## CaBaRb4H8 [Pmna]
DD-r2SCANH with spin-orbit coupling results
theoretical bandgap: 5.47 eV

## ZrPtCe6O15 [Fmmm]
DFT (r2SCAN) results
bulk modulus K: 190 GPa

## Mn5Si3-type Zr5Si3 [P63/mcm]
DFT (r2SCAN) results
total magnetic moment per atom: 0.00 Bohr magnetons per atom

## Hf3Au2C2 [R-3m]
DFT (r2SCAN) results
shear modulus μ: 98 GPa
Young modulus: 247 GPa

## SrZrSb [I4/mmm]
r2SCAN+rVV10 results
volume: 29.2 Å3/atom

## Ag2Eu2Ca [P4/mbm]
DFT (r2SCAN) results
mass density: 6.11 g cm⁻³
energy relative to competing phases: -1 meV per atom
cohesive energy: 2.70 eV per atom
total DOS at the Fermi energy: 0.77 per eV per atom

## LiSrCaMg2AlN4 [P21/m]
r2SCAN+U ΔSCF, scaled to measurement results
predicted lowest Ce³⁺ 4f → 5d excitation energy: 1.80 eV

## GaBa3NaAs2Te2 [P21/c]
hybrid DFT (HSE06) results
theoretical smallest direct gap: 1.63 eV
theoretical band-gap energy (incl. SOC): 1.48 eV

## Ir2BeSi [P4/mmm]
DFT (PBEsol) results
E_f: -0.63 eV per atom

## BiSbO7Se [R-3]
r2SCAN+rVV10 results
volume: 14.3 Å3/atom

## Al5Si18C20PN4 [Pm], (110) surface
DFT (r2SCAN) results
remark: may be polar
surface energy γ: 3.17 J/m²

## W6TaN8 [P63/mmc]
DFT (r2SCAN) results
E_f: -0.50 eV per atom